Computed values

r²SCAN gives cubic Ni$_{4}$TiSc (F$\bar{4}$3m) an unscreened intraband plasma energy of 3.30 eV, an energy of the lowest plasmon mode of 9.76 eV, a negative of the ratio of the real to the imaginary part of the permittivity at 633 nm of 0.92, an absorptance averaged over the solar spectrum in the opaque limit of 32 %, a visible light transmittance of a 10 nm film of 22 % and an absorptive part ε$_{2}$ of the interband dielectric function averaged from 800 to 2500 nm of 62.

r²SCAN gives tetragonal Sn$_{3}$GaAu$_{4}$La$_{2}$ (P$\bar{4}$m2) an absorption cross section per particle volume (C$_{abs}$/V) for a small sphere immersed in water, 400 to 700 nm of 16 μm²/μm³ and an absorption cross section per particle volume (C$_{abs}$/V) for a small sphere immersed in water, 700 to 1350 nm of 6.6 μm²/μm³.

r²SCAN gives monoclinic ZnIrHf$_{2}$ (P2$_{1}$/m) a real part of the relative permittivity at 633 nm of 2.9 and an ε″(633 nm) of 20.

r²SCAN predicts that monoclinic NbCuBi$_{2}$O$_{6}$ (P2$_{1}$/c) has a mean atoms-in-molecules (AIM) basin volume for Bi of 18.0 Å³, a mean atoms-in-molecules (AIM) basin volume for Cu of 13.7 Å³, a mean atoms-in-molecules (AIM) basin volume for Nb of 9.1 Å³ and a mean atoms-in-molecules (AIM) basin volume for O of 13.4 Å³.

r²SCAN gives orthorhombic CoWNb (Fddd) an absorptive part ε$_{2}$ of the interband dielectric function averaged from 800 to 2500 nm of 57.

r²SCAN predicts that tetragonal Ce$_{2}$CaSe$_{2}$F$_{4}$ (I4/mmm) has a volume of 17.9 A^3/atom.

r²SCAN gives orthorhombic InNi$_{2}$Mg$_{2}$ (Immm) a ρλ product along the least favorable axis of 19.7 ×10⁻¹⁶ Ω m².

r²SCAN gives orthorhombic IrMn$_{3}$Ti$_{4}$ (Pmmm) a J$_{s}$ of 0.16 T and a spin polarization P at the Fermi energy of -75 %.

r2SCAN+rVV10 gives monoclinic NpPb$_{3}$Tl$_{2}$Se$_{6}$ (C2/m) a closest Np–Se contact distance of 2.83 angstrom, a closest Pb–Se contact distance of 2.94 angstrom and a closest Tl–Se contact distance of 3.16 angstrom.

r²SCAN predicts that tetragonal Al$_{3}$AuZr$_{12}$ (P4/mmm) has an intensity reflection coefficient at 450 nm of 56 %, an intensity reflection coefficient at 550 nm of 56 %, an intensity reflection coefficient at 633 nm of 58 % and an intensity reflection coefficient at 650 nm of 59 %.

r²SCAN gives orthorhombic ZnNi$_{3}$Sc$_{3}$ (Cmcm) a nearest-neighbour spacing d(Ni–Ni) of 2.33 angstrom, a closest Ni–Zn contact distance of 2.45 angstrom and a closest Sc–Ni contact distance of 2.58 angstrom.

HSE gives monoclinic C$_{15}$H$_{13}$N$_{3}$ (P2$_{1}$) a calculated minimum direct energy gap of 4.62 eV and a calculated E$_{g}$ (with SOC) of 4.52 eV.